First-principles data

1. a-In–Ga–Zn–O with cation ratio In:Ga:Zn = 3:1:2, Zn atom (bonded to 4 O at 1.92 to 2.00 Å), non-defective cell, melt-quench realization 2: HSE06 on r2SCAN geometries (remark: such values missed their lab check; a learned potential made the glass) ⁶⁷Zn NMR quadrupolar coupling parameter C_Q 10.2 MHz
2. a-InGaO (In:Ga = 1:2), In atom (neighbours O at 2.13, 2.15, 2.15, 2.18, 2.25 and 2.35 Å; nearest metal Ga at 3.07 Å; 4.85 Å from the defect) at an O vacancy (charge +1; the missing O was bonded to 2 In and 1 Ga; nearest metals Ga at 1.7 Å, In at 2.0 Å, In at 2.3 Å, Ga at 3.4 Å and Ga at 3.4 Å): LAK on r2SCAN geometries (remark: a learned potential made the glass; this form is never the stable one in HSE06) s-like net spin within the atom's PAW radius 0.004 electrons, p spin population ρp inside the atom's PAW sphere 0.004 electrons, d contribution to the atomic spin moment inside the PAW sphere 0.002 electrons
3. bare AlN(10-10), recoil ejection of Al from the surface, kick along the outward normal to the Al atom, which has 3 Al-N bonds to the surface and lies 0.21 Å below the highest atom, 0.93 nm² cell at 0 K: HSE06 on r2SCAN geometries (remark: not checked against measurements) unrelaxed binding energy of Al (cost of removal as a neutral atom, all atoms fixed) 11.79 eV
4. Si(110) slab with H atoms on the remaining surface sites, band of the rock of AsH2 bonded to Si (mixed with the bend of SiH bonded to three Si; one mode per cell) at the reacting site after the step AsH3(g) → AsH2* + H* (at two bonded surface atoms (bare Si and bare Si)), in-plane cell area of 1.3 nm²: r2SCAN+rVV10 (remark: the product may have lower forms) harmonic frequency 625 cm^-1, harmonic frequency ω of the deuterated analog (D for H) 469 cm^-1
5. Rh (Fm-3m, No. 225), uniaxial deformation normal to the (111) planes, Poisson effect suppressed: r2SCAN (remark: run without spin, though a magnetic state lies lower at the highest stress; past the first instability in r2SCAN) volumetric strain at a tensile strain of 12% 12.0 %, volumetric strain at a tensile strain of 15% 15.0 %, volumetric strain at a tensile strain of 18% 18.0 %, volumetric strain at a tensile strain of 21% 21.0 %, volumetric strain at a tensile strain of 24% 24.0 %, volumetric strain at a tensile strain of 27% 27.0 %
6. dissociation of adsorbed Ru(PF3) into adsorbed Ru and adsorbed PF3 on the Al-terminated RuAl(100) surface: rev-vdW-DF2 (remark: this method puts whole depositions too far uphill; an adsorbate has partly split) reaction energy relative to isolated adsorbed species, without coadsorbate interactions 0.12 eV
7. methyl-terminated OSG (SiCOH) with Me/Si ≈ 0.67 (Si27C18O45H54 cell), reaction Si-CH3 + H2 → Si-H + CH4 of one molecule with one Si-CH3 bond, one site picked for a low-lying product, d(Si–C) = 1.84 Å, attacked Si bound to 3 O + 1 C, leaving C to 3 H + 1 Si, ∠Si–C–X = 107°, 112°, 113°: r2SCAN+rVV10 (remark: the glass is a bond-switching model; other bonds change too) ZPE of the transition state minus that of the free gas and the empty glass 0.13 eV
8. isolated slab with 8 metal-atom layers built from bulk ferroelectric Pca21 ZrO2 in the (101) orientation, polar c axis, +1.5% in-plane biaxial strain, unpassivated: LDA on r2SCAN+rVV10 geometries (remark: not checked against measurements; includes the effect of the field from its faces' net charge; it may have no barrier to the lower form; only metastable) (E_slab − N·E_bulk)/(2A), with E_bulk at the same strain as the slab 1.928 J/m2, energy relative to the unstrained bulk monoclinic (P21/c) phase 652.1 meV per cation
9. zinc-blende AlAs (F-43m), interstitial W: DD-RSH-CAM (remark: a lower state may be missing; this method missed its lab check on levels) full width at half maximum of the emission band at room temperature for hole capture at charge 0 0.25 eV
10. ZnO(10-10) (wurtzite, P6_3mc, bare surface), reaction Zn* + H(Me2amd)(g) → Zn(Me2amd)* + H* (on O) (Me2amd = N,N'-dimethylacetamidinate) at a top Zn atom (originally bonded to 3 O), surface area of 1.34 nm² per cell: rev-vdW-DF2//r2SCAN+rVV10 (remark: not checked against measurements) ligand uptake energy (negative = exothermic) -2.13 eV
11. gaseous BH(NH2)2, name: diaminoborane: binary-encounter-Bethe (BEB) theory on Hartree-Fock orbitals with an ωB97M-V threshold (remark: not checked against measurements) total electron-impact ionization cross section Q_ion(10 eV) 0.0690 Å², total electron-impact ionization cross section Q_ion(12 eV) 0.330 Å², total electron-impact ionization cross section Q_ion(15 eV) 1.01 Å², total electron-impact ionization cross section Q_ion(20 eV) 2.40 Å², total electron-impact ionization cross section Q_ion(30 eV) 4.72 Å², total electron-impact ionization cross section Q_ion(50 eV) 6.74 Å²
12. polar orthorhombic (Pca21) ZrO2 with Ge on 6.25% of the cation sites, (001) film at -3% biaxial strain, one quasi-random Zr30Ge2O64 cell, uniform polarization reversal with oxygen crossing the cation planes, through Pbcm: LDA (remark: not checked against measurements) energy barrier to polarisation reversal, ΔEb 93.7 meV per formula unit, ΔE(reversed − initial), same dopant site occupancy 0.5 meV per formula unit, spontaneous polarization Ps (half the switched charge along c) 73.3 μC/cm²
13. formation of SiF(OH)(NH2)2 and SiH3(NHSiH3) from SiF(NH2)2(N(SiH3)2) and H2O in aqueous solution, 1 molar in pure water, molecules treated as undissociated, explicit solvent omitted: ωB97M-V/SMD//B3LYP-D4 (remark: checked against only a few measurements) free-energy change ΔG from reactants to products at 25 °C -40.2 kJ mol⁻¹, electronic energy of reaction -21.1 kJ mol⁻¹
14. bare W(110), ordered monolayer of the thiol C4H10S (R-SH → RS* + ½ H2, R = butyl), 4.04 molecules per nm², 2 per cell: rev-vdW-DF2 (remark: this kind of calculation missed its lab check; such tilts were far too large) mean polar angle of the tail axes w.r.t. the surface normal 50.5 degrees
15. otherwise hydrogen-terminated 4H-SiC(000-1) surface, reaction H(g) + F* → HF(g) (abstraction by a radical) at a surface C atom, one C neighbour carrying H, 0.98 nm² slab cell: HSE06-D3(BJ)//r2SCAN+rVV10 with a CCSD(T) cluster correction (remark: r2SCAN+rVV10 missed its lab check on barriers) Ea (from the adsorbed state) 0.80 eV, energy of the transition state with respect to the infinitely separated reactants 0.78 eV, back-reaction barrier from the surface-bound products 2.80 eV, overall barrier for reaction and desorption, taken as the largest uphill energy difference from any earlier to any later state 0.80 eV
16. the gas-phase ligand exchange GaF3 + Si2H6 → GaHF2 + SiH3SiH2F: ωB97M-V//ωB97X-D3(BJ) Eckart transmission coefficient for the highest-energy transition state at 100 °C 1, Eckart transmission coefficient for the highest-energy transition state at 200 °C 1, Eckart transmission coefficient for the highest-energy transition state at 300 °C 1, Eckart transmission coefficient for the highest-energy transition state at 400 °C 1
17. the reaction Al(N(CH3)2)Br* → AlBr* + N(CH3)2* on Al/Sc-terminated Al3Sc(111): optB88-vdW//rev-vdW-DF2 (remark: this method puts whole depositions too far uphill) reaction energy relative to isolated adsorbed species, without coadsorbate interactions 0.40 eV
18. Si-O bond breaking by HF in the water-solvated Si(CH3)2(OH)-OSiH3 cluster model of a low-permittivity organosilicate, 1 M etchant, 3 more waters treated explicitly, associative channel, distinct from the lowest-lying path found: ωB97M-V/C-PCM//B3LYP-D4 (remark: this method missed its lab check) maximum Gibbs energy rise from the reactants or any minimum to a later transition state at 25 °C 92.8 kJ mol⁻¹
19. Mo (Im-3m, No. 229), free-standing (111) slab, 0.73 nm thick,, number of atomic layers N = 8: RPBE on rescaled r2SCAN geometries density of states at the Fermi level 0.981 states/(eV atom)
20. a-Si3N4 with 4.3 NH2/nm² and 4.3 NH/nm², reaction [C2H3O2]* + HfCp2Cl2 → Cl* + [C2H3O2]Hf(C5H5)2Cl (HfCp2Cl2 = dichlorobis(cyclopentadienyl)hafnium) at a full inhibitor layer of acetic acid (bound by AcOH + NH2* → C2H3O2* + NH3; 4.3 per nm²), less one molecule per cell,, A = 1.16 nm² per cell: rev-vdW-DF2//r2SCAN+rVV10 (remark: not checked against measurements; its edge-sharing tetrahedra may be unusually reactive; one patch of a glass that a learned potential made; the slab has a lower form) apparent activation energy relative to the separated reactants 1.56 eV, Ea from the adsorbed state 2.49 eV, ΔE, separated reactants → adsorbed products -0.48 eV, ΔE_rxn (separated reactants → separated products) 0.27 eV
21. Ni_Mo defect 3.1 Å beneath the Si-terminated surface of tetragonal MoSi2(112): r2SCAN+rVV10 on rescaled rev-vdW-DF2 geometries (remark: the same calculation in rev-vdW-DF2 missed its lab check on pure metals) formation energy of substitutional Ni with respect to elemental solid Mo and ferromagnetic bulk Ni 1.56 eV, energy change on moving the impurity to this site from an equivalent site 5.0 Å below the surface -0.59 eV
22. bare α-Al2O3(0001), N atom (in C2H6N; bonded to 2 C, and to Al of the surface) of reacted SiMe2(NMe2)2 (split into C4H12NSi (on Al and O) and C2H6N (on Al)), coverage 0.73 per nm²: r2SCAN ΔSCF on r2SCAN+rVV10 geometries (remark: its lab check passed, but had no case like this; other products may be lower) nitrogen 1s ionisation energy referred to the adsorbate-free surface's vacuum level after calibration against a single measured line 402.00 eV
23. SiI2 on Cu(111): optB88-vdW//rev-vdW-DF2 (remark: the same calculation in rev-vdW-DF2 missed its lab check; some starts fell apart, so it may be short-lived) E_ads (negative if bound) -2.24 eV, E_f [HI(g)/SiH4(g)/H2(g) reference] -2.37 eV
24. gaseous SiF2I, name: difluoroiodosilyl radical: r2SCAN-D4//ωB97X-D3(BJ) (remark: not checked against measurements) vertical ionization energy 9.33 eV, vertical electron affinity (VEA) 1.73 eV, adiabatic EA 2.67 eV, anion vertical electron detachment energy (VEDE) 3.28 eV